Simulation summary

Ca$_{4}$Zn$_{4}$As$_{3}$PH$_{4}$ (space group Cm) by DFT (r2SCAN) -> average bond length from P to its 3 closest atoms 2.421 angstrom, average bond length from As to its 3 closest atoms 2.479 angstrom
Ni$_{4}$Bi$_{2}$Sb$_{2}$As$_{3}$P (space group P1) by DFT (r2SCAN) -> average bond length from P to its 3 closest atoms 2.299 angstrom
Ni$_{4}$Bi$_{2}$Sb$_{2}$AsP$_{3}$ (space group P1) by DFT (r2SCAN) -> average bond length from P to its 3 closest atoms 2.333 angstrom
Ba$_{3}$Hf$_{3}$As$_{2}$P$_{4}$ (space group P-1) by DFT (r2SCAN) -> average bond length from P to its 3 closest atoms 2.685 angstrom
AsSb$_{2}$P$_{3}$ (space group Cm) by r²SCAN+D3(BJ) -> average bond length from P to its 3 closest atoms 2.372 angstrom, average bond length from Sb to its 3 closest atoms 2.604 angstrom